Mg<sub>2</sub>VTaN<sub>4</sub> [P2/m] (lattice parameters set to Mg<sub>2</sub>TiTaN<sub>4</sub> values) was studied in MS-PBEl, where its mean density of states in a window of roughly ±0.2 eV centred on E<sub>F</sub> equals 0.218 states/eV per atom, its DOS spin polarization near E<sub>F</sub> equals 64.03 % and its highest spin magnetic moment among all atomic sites equals 1.578 μB.
TiSe<sub>2</sub> [R-3m] was studied in r2SCAN+rVV10+SOC, where its mean density of states in a window of roughly ±0.2 eV centred on E<sub>F</sub> equals 0.227 states/eV per atom.
Sc<sub>3</sub>PdN [I4/mcm] (lattice parameters set to Sc<sub>3</sub>PdO values) was studied in SCAN+rVV10, where its mean density of states in a window of roughly ±0.2 eV centred on E<sub>F</sub> equals 0.946 states/eV per atom.
RuPdP [F-43m] was studied in MS0, where its mean density of states in a window of roughly ±0.2 eV centred on E<sub>F</sub> equals 0.354 states/eV per atom and its mean magnitude of the group velocity on the Fermi surface equals 7.985 10⁵ m/s.
Within PBEsol, Nb<sub>2</sub>Mo<sub>2</sub>CN<sub>3</sub> [P3m1] is found to have a mean density of states in a window of roughly ±0.2 eV centred on E<sub>F</sub> of 0.259 states/eV per atom, a Hill shear modulus of 235.4 GPa, a Young's modulus (Voigt–Reuss–Hill average) of 577.2 GPa, a stiffness matrix element C11 of 606.3 GPa, a stiffness matrix element C12 of 207.1 GPa and a stiffness matrix element C13 of 188.4 GPa.
Au2AgZn [P4mm] was studied in WC, where its mean density of states in a window of roughly ±0.2 eV centred on E<sub>F</sub> equals 0.270 states/eV per atom and its mean magnitude of the group velocity on the Fermi surface equals 11.33 10⁵ m/s.
Within HSE12s+SOC, Zr<sub>2</sub>Zn<sub>2</sub>Ag<sub>2</sub>InAl [P-4m2] is found to have a mean density of states in a window of roughly ±0.2 eV centred on E<sub>F</sub> of 0.280 states/eV per atom.
SrLaAg<sub>2</sub>As<sub>2</sub> [P-3m1] was studied in LDA, where its mean density of states in a window of roughly ±0.2 eV centred on E<sub>F</sub> equals 0.395 states/eV per atom.
Within PBEsol, Sr<sub>2</sub>Cd<sub>2</sub>SiGe [P4mm] (lattice parameters set to Sr<sub>2</sub>Mg<sub>2</sub>SiGe values) is found to have a mean density of states in a window of roughly ±0.2 eV centred on E<sub>F</sub> of 0.214 states/eV per atom and an unscreened plasma frequency along c of 0.919 eV.
Within PBEsol, Zn<sub>5</sub>Ge [C2/m] is found to have a mean density of states in a window of roughly ±0.2 eV centred on E<sub>F</sub> of 0.277 states/eV per atom.
Cu<sub>2</sub>SnGeTe<sub>4</sub> [I-42m] was studied in PBEsol, where its mean density of states in a window of roughly ±0.2 eV centred on E<sub>F</sub> equals 0.542 states/eV per atom.
Within TPSS, Ca<sub>2</sub>HgPb [Fm-3m] (lattice parameters set to Ca<sub>2</sub>HgGe values) is found to have a mean density of states in a window of roughly ±0.2 eV centred on E<sub>F</sub> of 0.229 states/eV per atom and a mean magnitude of the group velocity on the Fermi surface of 5.089 10⁵ m/s.